Calculated properties

[PET-OMat-S (machine-learned potential)] WNb (#65): V/N = 17.1 A^3/atom
[GFN1-xTB (tight binding)] Nb₂W₂SSe₇ (#6): V/N = 18.1 A^3/atom